Crystal	System	Functional	Remark	Result
a parallel bilayer of MgBr2 on HfSe2 sliding from AbC AbC to AbC BcA stacking	sites lettered from the bottom, anions in capitals, strained to a common lattice	optB86b-vdW	not checked against measurements; sensitive to the choice of valence shells	AbC AbC-stacked interlayer binding energy 18.43 meV/Å²; interlayer slip barrier from AbC AbC stacking 17.67 meV per unit cell; energy barrier per unit area for interlayer sliding away from AbC AbC stacking 1.441 meV/Å²; interlayer slip barrier from AbC BcA stacking 7.11 meV per unit cell; maximum lateral shear stress between the layers, starting from AbC AbC stacking 299 MPa
0°-aligned (parallel) bilayer of HfS2 on its sliding path from AbC–AbC to AbC–BcA stacking	anion positions in capital letters, lowest atomic plane first	rev-vdW-DF2	not checked against measurements; this method probably binds layers somewhat too strongly	AbC AbC-stacked interlayer binding energy 19.09 meV/Å²; interlayer slip barrier from AbC AbC stacking 29.06 meV per unit cell; energy barrier per unit area for interlayer sliding away from AbC AbC stacking 2.565 meV/Å²; interlayer slip barrier from AbC BcA stacking 2.90 meV per unit cell
multilayer WS2 (N = 4 layers) in AbA/BcB/CaC/AbA registry	anion positions in capital letters, lowest atomic plane first	optB86b-vdW	not checked against measurements; this method probably binds layers somewhat too strongly	interlayer adhesion energy per interface 25.06 meV/Å²
AbbA–BccB–CbbC–BccB-stacked 4L GaS	anion positions in capital letters, lowest atomic plane first	r²SCAN+rVV10	not checked against measurements	interlayer adhesion energy per interface 15.60 meV/Å²; potential step (top vacuum minus bottom vacuum) -10.7 mV; 2D electric polarization along the upward surface normal -0.095 pC/m
a 6-layer stack of InSe in AbbA BccB AbbA BccB AbbA BccB stacking	sites lettered from the bottom, anions in capitals	rev-vdW-DF2	not checked against measurements; sensitive to the choice of valence shells	interlayer adhesion energy per interface 15.87 meV/Å²
parallel bilayer of CdI2-type PbCl2 sliding from AbC AbC to AbC BcA stacking	anion positions in capital letters, lowest atomic plane first	optB86b-vdW	not checked against measurements; this method probably binds layers somewhat too strongly	interlayer binding energy (in AbC BcA stacking) 14.39 meV/Å²; interlayer slip barrier from AbC BcA stacking 33.33 meV per unit cell; sliding barrier per area (out of AbC BcA stacking) 2.095 meV/Å²; interlayer slip barrier from AbC AbC stacking 19.95 meV per unit cell
a bilayer of GaSe-type Ga2SeTe (Te-Ga-Ga-Se from the bottom) on ZrSe2 sliding from AbC AccA to AbC BaaB stacking	sites lettered from the bottom, anions in capitals, strained to a common lattice	DFT (LDA)	not checked against measurements; rough, as the gap is nearly or fully closed; the LDA lacks long-range dispersion	interlayer binding energy (in AbC AccA stacking) 13.64 meV/Å²
ZrSSe-on-HfSe2 bilayer, with the ZrSSe layer ordered Se-Zr-S upward, going from AbC AbC to AbC BcA stacking by sliding	stacking listed bottom to top, anions in uppercase, layers strained to a common in-plane lattice constant	rev-vdW-DF2	not checked against measurements; sensitive to the choice of valence shells	AbC AbC-stacked interlayer binding energy 20.38 meV/Å²; interlayer slip barrier from AbC AbC stacking 37.09 meV per unit cell; energy barrier per unit area for interlayer sliding away from AbC AbC stacking 3.089 meV/Å²; interlayer slip barrier from AbC BcA stacking 2.75 meV per unit cell; maximum lateral shear stress between the layers, starting from AbC AbC stacking 559 MPa
few-layer MoS2 (N = 6) with AbA BcB CaC BcB AbA BcB stacking	anion positions in capital letters, lowest atomic plane first	DFT (LDA)	not checked against measurements; the LDA lacks long-range dispersion	interlayer adhesion energy per interface 12.56 meV/Å²
a bilayer of HfSSe (Se-Hf-S from the bottom) on HfS2 sliding from AbC AcB to AbC BaC stacking	sites lettered from the bottom, anions in capitals, strained to a common lattice	rev-vdW-DF2	not checked against measurements; sensitive to the choice of valence shells	interlayer adhesion energy in AbC AcB stacking 18.28 meV/Å²; energy barrier to interlayer sliding away from AbC AcB stacking 13.80 meV per unit cell; sliding barrier per area out of AbC AcB stacking 1.200 meV/Å²; energy barrier to interlayer sliding away from AbC BaC stacking 10.52 meV per unit cell; peak shear stress τ_max, sliding from the AbC AcB stacking 273 MPa
monolayer H-MoTe2 on a polar monolayer of CuBiP2S6	√3×√3 on 1×1 cells, rotated by 30°, the polar layer strained to fit, the polar layer's dipole away from H-MoTe2, which lies on its side without the Cu	rev-vdW-DF2	not checked against measurements; sensitive to the choice of valence shells	interlayer binding energy 19.78 meV/Å²; d_int (distance between the layers' facing atomic planes) 3.310 angstrom
3-layer stack of α-In2Se3-type In2S3 (fourfold side up) in AcBbA BaCcB CbAaC stacking	anion positions in capital letters, lowest atomic plane first	optB86b-vdW	not checked against measurements; rough, as the gap is nearly or fully closed; this method probably binds layers somewhat too strongly	interlayer adhesion energy per interface 20.45 meV/Å²
a bilayer of H-WSeTe (Se-W-Te from the bottom) sliding from AbA BcB to AbA CaC stacking	sites lettered from the bottom, anions in capitals	optB86b-vdW	not checked against measurements; sensitive to the choice of valence shells	interlayer binding energy (in AbA BcB stacking) 25.37 meV/Å²; sliding barrier out of AbA BcB stacking 22.17 meV per unit cell; sliding barrier per area (out of AbA BcB stacking) 2.201 meV/Å²; interlayer slip barrier from AbA CaC stacking 14.00 meV per unit cell; peak interlayer shear stress (out of AbA BcB stacking) 540 MPa
antiparallel bilayer of CdI2-type ZnBr2 on PtSe2 sliding from AbC AcB to AbC BaC stacking	stacking listed bottom to top, anions in uppercase, layers strained to a common in-plane lattice constant	rev-vdW-DF2	not checked against measurements; sensitive to the choice of valence shells	interlayer adhesion energy in AbC BaC stacking 15.47 meV/Å²; energy barrier to interlayer sliding away from AbC BaC stacking 14.65 meV per unit cell; sliding barrier per area out of AbC BaC stacking 1.220 meV/Å²; energy barrier to interlayer sliding away from AbC AcB stacking 11.80 meV per unit cell; peak shear stress τ_max, sliding from the AbC BaC stacking 265 MPa
5-layer stack of H-MoTe2 in AbA BcB CaC AbA CaC stacking	anion positions in capital letters, lowest atomic plane first	DFT (LDA)	not checked against measurements; the LDA lacks long-range dispersion	interlayer adhesion energy per interface 13.65 meV/Å²
bilayer of PtSSe (Se-Pt-S from the bottom) on PtSSe (S-Pt-Se from the bottom) sliding from AbC AbC to AbC BcA stacking	anion positions in capital letters, lowest atomic plane first	rev-vdW-DF2	not checked against measurements; sensitive to the choice of valence shells	AbC AbC-stacked interlayer binding energy 19.99 meV/Å²; interlayer slip barrier from AbC AbC stacking 29.77 meV per unit cell; energy barrier per unit area for interlayer sliding away from AbC AbC stacking 2.612 meV/Å²; interlayer slip barrier from AbC BcA stacking 12.51 meV per unit cell; maximum lateral shear stress between the layers, starting from AbC AbC stacking 645 MPa
parallel bilayer of CdI2-type ZnBr2 sliding from AbC AbC to AbC BcA stacking	anion positions in capital letters, lowest atomic plane first	rev-vdW-DF2	not checked against measurements; sensitive to the choice of valence shells	AbC AbC-stacked interlayer binding energy 13.52 meV/Å²; interlayer slip barrier from AbC AbC stacking 12.29 meV per unit cell; energy barrier per unit area for interlayer sliding away from AbC AbC stacking 1.013 meV/Å²; interlayer slip barrier from AbC BcA stacking 9.73 meV per unit cell; maximum lateral shear stress between the layers, starting from AbC AbC stacking 223 MPa
a bilayer of GaSe-type GaInSe2 (Se-In-Ga-Se from the bottom) on GaSe-type GaInSe2 (Se-Ga-In-Se from the bottom) sliding from AbbA BccB to AbbA CaaC stacking	sites lettered from the bottom, anions in capitals	optB86b-vdW	not checked against measurements; sensitive to the choice of valence shells	interlayer binding energy 18.97 meV/Å²; interlayer sliding barrier 16.01 meV per unit cell; energy barrier per unit area for interlayer sliding 1.220 meV/Å²; maximum interlayer shear stress 273 MPa
bilayer of GaSe-type GaInS2 (S-Ga-In-S from the bottom) on PtSe2 sliding from AbC AbbA to AbC BccB stacking	stacking listed bottom to top, anions in uppercase, layers strained to a common in-plane lattice constant	DFT (LDA)	not checked against measurements; the LDA lacks long-range dispersion	interlayer binding energy (in AbC AbbA stacking) 11.58 meV/Å²
a 6-layer stack of WSe2 in AbA BcB AbA CaC AbA BcB stacking	sites lettered from the bottom, anions in capitals	DFT (LDA)	not checked against measurements; the LDA lacks long-range dispersion	interlayer adhesion energy per interface 12.44 meV/Å²
parallel bilayer of GaSe-type AlSe on PtSe2 sliding from AbC AbbA to AbC BccB stacking	stacking listed bottom to top, anions in uppercase, layers strained to a common in-plane lattice constant	optB86b-vdW	not checked against measurements; sensitive to the choice of valence shells	interlayer binding energy (in AbC AbbA stacking) 20.21 meV/Å²; sliding barrier per unit cell out of AbC AbbA stacking 18.03 meV per unit cell; areal sliding barrier from AbC AbbA stacking 1.497 meV/Å²; ΔEs per unit cell, starting from AbC BccB stacking 13.61 meV per unit cell; peak interlayer shear stress (out of AbC AbbA stacking) 355 MPa
AbA CaC BcB CbC stacked MoSe2 multilayer (layer number N = 4)	anion positions in capital letters, lowest atomic plane first	rev-vdW-DF2	not checked against measurements; sensitive to the choice of valence shells	interlayer adhesion energy per interface 22.73 meV/Å²
1L H-MoTe2 on polar 1L CuInP2S6	√3×√3 on 1×1 cells, rotated by 30°, the polar layer strained to fit, the polar layer's dipole towards H-MoTe2, which lies on its side with the Cu	optB86b-vdW	not checked against measurements; sensitive to the choice of valence shells	interlayer binding energy 23.97 meV/Å²; d_int (distance between the layers' facing atomic planes) 3.290 angstrom
3-layer stack of BN in Ab Bc Ca stacking	anion positions in capital letters, lowest atomic plane first	optB86b-vdW	not checked against measurements; this method probably binds layers somewhat too strongly	interlayer adhesion energy per interface 24.95 meV/Å²